Calculated properties

Task: estimate the DFT (PBE) result for the (010) facet of Al₃P₂As (No. 44) (5.9 Å thick).
Answer: surface energy 0.93 J/m²